Simulation summary

Within DFT-r2SCAN, a single C atom inserted into amorphous TiSi (in one cell, at the most stable site, with nearby atoms Si 1.88, Ti 2.04, Ti 2.12, Ti 2.14, Ti 2.20, Ti 2.35 Å away) (remark: a learned potential made the glass) is found to have a lowest of the three normal-mode frequencies of carbon in a rigid host of 451 1/cm, a second-highest of the three vibrational frequencies of C in the frozen host of 620 1/cm and a vibration frequency of the stiffest of the three carbon modes in a static host of 670 1/cm.

Within rev-vdW-DF2, subsurface interstitial C under the Ta(110) surface (1.6 C atoms/nm², most stable site 2.15 to 4.3 Å deep) is found to have a lowest of the three C normal-mode frequencies in a rigid host of 562 1/cm, a C vibrational frequency (second highest of three modes, frozen lattice) of 574 1/cm and a highest of three vibrational eigenfrequencies with only the C atom free to move of 814 1/cm.

Within rev-vdW-DF2, Si-terminated TaSi₂(101̄2) with subsurface interstitial C (1.0 carbon atoms per nm², in the most stable of the sites lying 2.15 to 4.3 Å under the surface) is found to have a lowest of the three C normal-mode frequencies in a rigid host of 399 1/cm, a C vibrational frequency (second highest of three modes, frozen lattice) of 739 1/cm and a highest of three vibrational eigenfrequencies with only the C atom free to move of 835 1/cm.

Within rev-vdW-DF2, the transition state for diffusion of C into the stepped Mo(321) surface (1.8 C/nm², most stable surface site ↔ most stable subsurface site within the top 2.15 Å) is found to have a C vib. freq. (fixed host, lower of 2 modes ⊥ to path) of 391 1/cm and a ν_⊥(C) (higher of two modes perpendicular to the path, fixed host) of 695 1/cm.

the transition state for inward diffusion of C at Al₃Sc(111) with mixed Al/Sc termination (1.1 C/nm², most stable surface site ↔ most stable subsurface site within the top 2.15 Å) was studied in rev-vdW-DF2, where its C vib. freq. (fixed host, lower of 2 modes ⊥ to path) equals 418 1/cm and its ν_⊥(C) (higher of two modes perpendicular to the path, fixed host) equals 697 1/cm.

Within rev-vdW-DF2, subsurface interstitial C under the Si-terminated PtSi(011) surface (axes b < a < c, 1.3 C atoms/nm², most stable site up to 2.37 Å deep) (remark: a host atom moved far off its site) is found to have a lowest of the three C normal-mode frequencies in a rigid host of 473 1/cm, a C vibrational frequency (second highest of three modes, frozen lattice) of 633 1/cm and a highest of three vibrational eigenfrequencies with only the C atom free to move of 746 1/cm.

Within DFT-r2SCAN, an extra C atom in amorphous Ti42Si8N50 (in one cell, at the most stable site, with nearby atoms Si 1.84, Si 1.91, Ti 2.16, Ti 2.28, Ti 2.31, Ti 2.39 Å away) (remark: a learned potential made the glass) is found to have a lowest of the three normal-mode frequencies of carbon in a rigid host of 446 1/cm, a second-highest of the three vibrational frequencies of C in the frozen host of 587 1/cm and a vibration frequency of the stiffest of the three carbon modes in a static host of 736 1/cm.

subsurface interstitial C under the Rh(100) surface (1.7 C atoms/nm², most stable site up to 2.15 Å deep) was studied in rev-vdW-DF2, where its lowest of the three C normal-mode frequencies in a rigid host equals 551 1/cm, its C vibrational frequency (second highest of three modes, frozen lattice) equals 564 1/cm and its highest of three vibrational eigenfrequencies with only the C atom free to move equals 567 1/cm.

Si-terminated Mo₃Si(110) with subsurface interstitial C (1.5 carbon atoms per nm², in the most stable of the sites lying 2.15 to 4.3 Å under the surface) was studied in rev-vdW-DF2, where its lowest of the three C normal-mode frequencies in a rigid host equals 328 1/cm, its C vibrational frequency (second highest of three modes, frozen lattice) equals 404 1/cm and its highest of three vibrational eigenfrequencies with only the C atom free to move equals 951 1/cm.

an extra C atom in amorphous WSi2 (in one cell, at the most stable site, with nearby atoms Si 1.89, Si 1.91, Si 1.91, W 2.14, W 2.15 Å away) was studied in DFT-r2SCAN (remark: a learned potential made the glass), where its lowest of the three normal-mode frequencies of carbon in a rigid host equals 608 1/cm, its second-highest of the three vibrational frequencies of C in the frozen host equals 668 1/cm and its vibration frequency of the stiffest of the three carbon modes in a static host equals 751 1/cm.

Within rev-vdW-DF2, atomic C on the Si-terminated NbSi2(10-12) surface (1.0 C atoms/nm², most stable site) is found to have a lowest of the three C normal-mode frequencies in a rigid host of 323 1/cm, a C vibrational frequency (second highest of three modes, frozen lattice) of 553 1/cm and a highest of three vibrational eigenfrequencies with only the C atom free to move of 593 1/cm.

Within rev-vdW-DF2, the transition state for diffusion of C into the Pd(100) surface (1.6 C atoms/nm², between its most stable site on the surface and that up to 2.15 Å deep) is found to have a C vib. freq. (fixed host, lower of 2 modes ⊥ to path) of 494 1/cm and a ν_⊥(C) (higher of two modes perpendicular to the path, fixed host) of 747 1/cm.